Within r²SCAN+rVV10, the reaction MoF6 → MoF5* + F* (opening one of the surface's Si-N bonds) on amorphous Si3N4 surface with 4.3 NH2 nm⁻² and 4.3 NH nm⁻² (1.16 nm² cell) (remark: this method missed its lab check on barriers; its edge-sharing tetrahedra may be unusually reactive; one patch of a glass that a learned potential made; the slab has a lower form) is found to have an activation barrier (from the adsorbed state) of 0.59 eV and a transition-state energy (relative to the separated reactants) of -0.64 eV.
Within r²SCAN+rVV10, a C atom (bonded to 2 C and N) of intact adsorbed aniline on amorphous HfO2 with 6.7 F atoms/nm² (coverage 0.84 per nm²) (remark: one small patch, and a learned potential made the glass; the surface is metastable, as it has a lower form) is found to have a shortest bond length C-C of 1.39 Å, a longest bond length C-C of 1.40 Å, a bond length C-N of 1.44 Å and a height above the adsorbate-free surface's top heavy atom of -0.4 Å.
Within DD-PBE0 on HSE06 geometries, a hydrogen interstitial defect adjacent to a phosphorus-for-silicon substitution (H_{i}–P_{Si}) in quartz (SiO2) (P3_221, #154) (charge -1, spin 1/2, about C1 symmetry, nucleus: O with 1 Si at 1.59 Å and 1 P at 1.73 Å, 1.73 Å from the atom with the most spin) (remark: this charge is never the stable one) is found to have an isotropic ¹⁷O hyperfine coupling a of -37.8 MHz, an axial ¹⁷O hyperfine coupling b (A∥ = a + 2b) of -14.9 MHz, a quadrupole coupling eQVzz/h of ¹⁷O of -5.55 MHz and a net spin on the atom (in its Voronoi cell) of 0.091 electrons.
Within r²SCAN+rVV10, the reaction [C6H6N]* + RuCpEt(CO)2 → [C6H6N]Ru(C5H5)Et(CO)* + CO (RuCpEt(CO)2 = dicarbonyl(cyclopentadienyl)(ethyl)ruthenium) at a full inhibitor layer of aniline (bound by aniline → C6H6N* + ½ H2; 1.9 per nm²) on clean Ru(0001) (1.57 nm² cell) is found to have a Bader charge of the reacting N atom at the transition state of -1.06 e, a Bader charge of the reacting Ru atom at the transition state of 0.88 e and a Bader charge of the reacting C atom at the transition state of 0.63 e.
Ce on the Hf sublattice at the 180° domain boundary on (010) in polar orthorhombic HfO2 (Pca2_1, No. 29) (with the tetragonal pattern reversed and the polar layers in register, which is locally Pbca, charge 0, defect at (0, 0, 0) of the non-polar parent's cell, one defect per 53 Å² of wall, wall moving with oxygen crossing the cation plane) was studied in HSE06 on r²SCAN+rVV10 geometries (remark: not checked against measurements), where its barrier for the wall to step through the defect (easier direction) equals 1.000 eV, its barrier for the wall to step through the defect (harder direction) equals 1.040 eV, its highest overall climb for the wall to pass the defect (easier direction) equals 1.027 eV, its highest overall climb for the wall to pass the defect (harder direction) equals 1.040 eV and its barrier for the same area of wall without the defect equals 0.930 eV.
polar orthorhombic (Pca21) HfO2 with Ti on 3.12% of the cation sites (stress-free, one quasi-random Hf31TiO64 cell) was studied in HSE06, where its mean static permittivity (at fixed strain) equals 22.1, its static permittivity along the long axis a (at fixed strain) equals 19.3, its static permittivity along b (at fixed strain) equals 23.9 and its static permittivity along the polar axis c (at fixed strain) equals 23.0.
The mean line of the regular Si atoms inside the amorphous SiO2 in a stack of SiO2/Si(001) stack (structure 2) was studied in r²SCAN ΔSCF on HSE06 geometries (remark: one small model of the interface; the frozen core made Si's shifts 12% too large in test molecules; includes this model's interface dipole), where its core-level Si 2p binding-energy shift (relative to the mean line inside the Si) equals 4.19 eV.
SiMe3Cl adsorbed on bare monoclinic ZrO2(-111) (coverage 0.75 per nm², intact) was studied in rev-vdW-DF2//r²SCAN+rVV10 (remark: not checked against measurements; at best metastable, as a reacted form is lower in r2SCAN+rVV10), where its adsorption energy (negative if bound) equals -0.69 eV.
gaseous Zn(NHtBu)2⁻ (doublet, anion of: bis(tert-butylamido)zinc) was studied in ωB97X-D3(BJ) (remark: the ion is at best metastable), where its shortest Zn-N distance (center to ligand) equals 1.940 Å, its longest Zn-N distance (center to ligand) equals 1.947 Å and its N-Zn-N angle equals 122 degrees.
HfF4 adsorbed on bare Mo(110) (coverage 0.89 per nm², intact) was studied in rev-vdW-DF2, where its shortest bond from adsorbate Hf to surface Mo equals 2.81 Å.
an isolated neutral Ti–Cr atom pair (lowest electronic state found, positive if the Cr end is positive) was studied in scalar-relativistic r²SCAN, where its dipole moment (1.1 Å apart) equals 0.19 D, its dipole moment (1.2 Å apart) equals -0.09 D, its dipole moment (1.3 Å apart) equals -1.63 D, its dipole moment (1.4 Å apart) equals -1.47 D, its dipole moment (1.5 Å apart) equals -1.42 D and its dipole moment (1.6 Å apart) equals -1.73 D.
Within HSE06 on r²SCAN geometries, an O atom (bonded to 1 In, 1 Ga and 1 Zn at 1.83 to 2.14 Å) in low-density non-crystalline InGaZnO4 (mass density 5.53 g/cm³) (defect-free, quenched sample 1) (remark: such values missed their lab check; a learned potential made the glass) is found to have a quadrupole coupling C_Q of ¹⁷O of -4.02 MHz.
Within ωB97M-V/SMD//B3LYP-D4, the aqueous cleavage of the Si-O bond of Si(OH)3-OSi(OH)3 (a cluster model of SiO2) by water (helped by acetic acid) (3 further explicit waters, etchant at 1 mol/L, associative path) (remark: this method missed its lab check) is found to have an electronic energy of the reactant complex relative to the separated reactants of -75.1 kJ/mol, an electronic energy of the first transition state relative to the separated reactants (Si-O forms and 2 H transfers) of 7.7 kJ/mol, an electronic energy of the first intermediate relative to the separated reactants (adduct) of -13.5 kJ/mol, an electronic energy of the second transition state relative to the separated reactants (2 H transfers) of 10.4 kJ/mol, an electronic energy of the second intermediate relative to the separated reactants (adduct) of -10.0 kJ/mol and an electronic energy of the third transition state relative to the separated reactants (Si-O breaks) of -8.8 kJ/mol.
N on O's site next to N on O's site in α-Al2O3 (R-3c) (charge +1, spin 1/2, about C1 symmetry) was studied in r²SCAN on HSE06 geometries, where its net spin on all the Al atoms equals 0.08 electrons, its net spin on all the N atoms equals 0.79 electrons and its net spin on all the O atoms equals 0.13 electrons.
Within transition-state theory on RPBE//r²SCAN+rVV10, the etch step (*Si)3SiH + NH3(g) → (*Si)2SiH(NH2) + *SiH (NH3 breaking the Si-Si back bond) on Si(111), with one H on each top Si atom (1.15 nm² cell) (remark: r2SCAN+rVV10 missed its lab check on barriers) is found to have a log10 of the rate of crossing the barrier in s⁻¹ (from the gas at 1 Torr, per free site, 25 °C) of -33.0, a log10 of the rate of crossing the barrier in s⁻¹ (from the gas at 1 Torr, per free site, 250 °C) of -17.8 and a log10 of the rate of crossing the barrier in s⁻¹ (from the gas at 1 Torr, per free site, 600 °C) of -9.6.
Within ωB97X-D3(BJ), gaseous MoH2F4 (name: tetrafluorodihydridomolybdenum) is found to have a Mo-H distance (center to ligand) of 1.638 Å, a Mo-F distance (center to ligand) of 1.843 Å, a smallest F-Mo-F angle of 84 degrees, a largest F-Mo-F angle of 154 degrees, a smallest F-Mo-H angle of 82 degrees and a largest F-Mo-H angle of 122 degrees.
The reaction In* + F* + HBr(g) → InBr* + HF(g) at a top In atom (originally bonded to 6 F) on InF3(01-12) surface (1.17 nm² cell) was studied in rev-vdW-DF2//r²SCAN+rVV10 (remark: not checked against measurements), where its reaction energy of the ligand's uptake equals -0.54 eV.
CHOH adsorbed on Rh(211) precovered with 1.7 hfac per nm² (1.78 nm² cell, hfac: hexafluoroacetylacetonate) was studied in optB88-vdW//rev-vdW-DF2 (remark: the same calculation in rev-vdW-DF2 missed its lab check on clean surfaces; the search may have missed a lower arrangement of the layer), where its formation energy (against CH4(g), H2O(g) and H2(g)) equals 0.79 eV.
the reactant complex of the gas-phase abstraction Ru(PhEt)(chd) + CH3 → Ru(cyclo[C(CH2CH2)CHCHCHCHCH])(chd) + CH4 (doublet; PhEt: ethylbenzene, chd: 1,3-cyclohexadiene) was studied in PW6B95-D3(BJ)//ωB97X-D3(BJ) (remark: not checked against measurements), where its enthalpy at 298 K relative to the separated reactants equals -4.3 kJ/mol.
Bi-doped SiGe (F-43m, 6.25% of Si sites substituted, 1.5×10²¹ cm⁻³) (ordered alloy, periodic array of neutral dopants, at the undoped r2SCAN lattice, no spin-orbit coupling) was studied in r2SCAN (remark: not checked against measurements), where its number of free electrons per dopant equals 1.
an adlayer of atomic Si on Si-terminated ZrSi2(021) (axes c < a < b) (0.92 nm² cell) was studied in r²SCAN+rVV10//rev-vdW-DF2 (remark: not checked against measurements; lies above a mixture of thinner and denser layers in rev-vdW-DF2), where its mean formation energy per adsorbate (4.4 per nm², against SiH4(g) and H2(g)) equals -0.31 eV, its mean formation energy per adsorbate (7.6 per nm², against SiH4(g) and H2(g)) equals -0.26 eV, its mean formation energy per adsorbate (8.7 per nm², against SiH4(g) and H2(g)) equals -0.22 eV and its mean formation energy per adsorbate (13.1 per nm², against SiH4(g) and H2(g)) equals -0.14 eV.
m-phase HfO2 (P21/c), Si dopant at 3.12% of cation sites, non-charge-compensated O vacancies at 3.12% of O sites (stress-free, one quasi-random Hf31SiO62 cell) was studied in PBEsol (remark: not checked against measurements), where its energy relative to the polar Pca21 phase equals -74.0 meV per formula unit.
a short-circuited CoSi2(111)/Al0.75Sc0.25N(0001)/CoSi2(111) capacitor with a wurtzite film and Si-terminated electrodes (8 cation planes thick, ordered alloy with zigzag chains of the rarer cation, fluorite-type CoSi2 strained to fit the film, abrupt single-domain model, planes counted from the interface that the polarization points away from) was studied in r²SCAN+rVV10 (remark: not checked against measurements; an electrode reconstructed), where its density of states at the Fermi level in cation plane 7 equals 0.0032 per eV per cation and its density of states at the Fermi level in cation plane 8 equals 0.023 per eV per cation.
An O atom (bonded to 2 Ga and 1 Zn; to 2 Ga and 2 Zn without the defect; 2.34 Å from the defect) at interstitial H (charge +1; as a hydroxyl; nearest metals Zn at 2.5 Å, Zn at 2.5 Å, Zn at 2.7 Å, Zn at 2.9 Å and Zn at 3.2 Å) in amorphous Ga-Zn-O with Ga:Zn = 1:2 was studied in HSE06 on r²SCAN geometries (remark: such values missed their lab check; a learned potential made the glass; includes a lasting rearrangement of the glass; the sign means little, as η is near 1), where its quadrupole coupling C_Q of ¹⁷O equals -3.67 MHz.